{"formula": "single Cr atom adsorbed on 4H-SiC(0001) whose top-layer Si atoms each carry one H", "xc": "PBEsol", "remark": "the same calculation in r2SCAN+rVV10 missed its lab check on metal adatoms", "adsorption energy relative to the free atom (negative = bound) [eV]": -0.545}
{"formula": "c-boron nitride", "case": "oxygen interstitial, neutral", "xc": "HSE06 (partly with r²SCAN force constants) + T-matrix", "remark": "not checked against measurements; from a small supercell, whose images affect the defect strongly", "lowest phonon resonance frequency (sharp or broad resonance) in the scattering phase shifts [THz]": 8.1}
{"formula": "c-indium oxide", "case": "barium on the indium site, S6-symmetric In site, charge -1", "xc": "PBEsol", "remark": "rough, as an atom is too loosely held to be harmonic", "radial force constant kr between Ba and each of its 3 nearest O neighbours [eV/Å²]": 4.3, "bond-stretching force constant k between Ba and its 4th through 6th closest O atoms [eV/Å²]": 2.4}
{"formula": "OH-terminated anatase TiO2(001) with 4.7 terminal OH groups per nm²", "case": "reaction O-H* + TiBr4 → O-TiBr3* + HBr (first ligand exchange), 1.28 nm² cell", "xc": "HSE06-D3(BJ)//r²SCAN+rVV10", "remark": "not checked against measurements", "energy change on going from the separated reactants to the separated products [eV]": -0.27, "reaction energy from separated reactants to separated products, best site found [eV]": -0.73, "ΔE_rxn from the separated reactants to the adsorbed products, prior to desorption [eV]": -0.43, "energy needed to release the adsorbed product into the gas phase [eV]": 0.16}
{"formula": "F on O's site in amorphous In-Ga-Zn oxide (In:Ga:Zn = 5:1:6)", "case": "at an O site originally bonded to Zn at 1.97 Å, In at 2.05 Å, In at 2.12 Å, Zn at 2.33 Å", "xc": "r2SCAN", "remark": "a learned potential made the glass; not checked against measurements; one site in one model; includes a lasting rearrangement of the glass", "Fermi level, counted upwards from the conduction band minimum, at which the ion takes two electrons and parts into a neutral O vacancy and a distant ion (charge +1) [eV]": 0.65}
{"formula": "an O vacancy in amorphous InGaZnO4", "case": "168-atom sample no. 8", "xc": "HSE06 + transition-state theory with r²SCAN prefactors", "remark": "a learned potential made the glass; not checked against measurements; corrected for the glass's own relaxation; a lower path may be missing", "log10 of the defect diffusivity in cm²/s, charge +2, 200 °C": -16.6, "log10 of the defect diffusivity in cm²/s, charge +2, 300 °C": -14.0, "log10 of the defect diffusivity in cm²/s, charge +2, 400 °C": -12.2}
{"formula": "HZO (HfZrO4)", "sg": "Pc, No. 7", "case": "defect pair of scandium on the hafnium site and carbon on the oxygen site, polar orthorhombic phase, Hf and Zr in alternate (001) planes, charge 0, spin 1/2, on the O site with 2 Hf and 1 Zr at a mean 2.11 Å, about C1 symmetry", "xc": "r²SCAN on HSE06 geometries", "remark": "this charge is never the stable one", "net spin magnetization summed over all C sites [electrons]": 0.60, "net spin magnetization summed over all Hf sites [electrons]": 0.09, "net spin magnetization summed over all O sites [electrons]": 0.24, "net spin magnetization summed over all Sc sites [electrons]": 0.01, "net spin magnetization summed over all Zr sites [electrons]": 0.07}
{"formula": "bare Pt(111) surface", "case": "Cl atom (bonded to 3 Pt of the surface) of the adsorbed product of the step AlCl3 → AlCl2* + Cl*, coverage 0.94 per nm²", "xc": "RPBE ΔSCF on r²SCAN+rVV10 geometries", "remark": "its lab check passed, but had no case like this; the program warned about the relaxation's electronic state; the product may have lower forms", "Cl 2p3/2 core-level binding energy (CLBE, Fermi-level reference, aligned to one measured peak) [eV]": 198.54}